Q: What does harmonic transition-state theory on optB88-vdW//rev-vdW-DF2 give for decomposition of adsorbed Ru(PF<sub>3</sub>)<sub>5</sub> to adsorbed Ru(PF<sub>3</sub>)<sub>4</sub> and adsorbed PF<sub>3</sub> on Ru(0001) with 2.5 preadsorbed I atoms per nm² (A = 1.59 nm²) (remark: the same calculation in rev-vdW-DF2 missed its lab check on clean surfaces' barriers; the layer has a lower arrangement that the search missed; the search may have missed a lower arrangement of the layer; the saddle is mainly another motion than the bond's breaking; may be too fast, as any rise to the separated fragments isn't counted; a reactant or product has no intact minimum; further bonds break past the saddle)?
A: The log10 of the forward rate constant in s⁻¹ at 200 °C is 6.3, the log10 of the forward rate constant in s⁻¹ at 300 °C is 7.2, the log10 of the forward rate constant in s⁻¹ at 400 °C is 7.8 and the log10 γ (reaction probability per gas-phase collision with the surface, no blocking by the layer, 300 °C) is -2.8.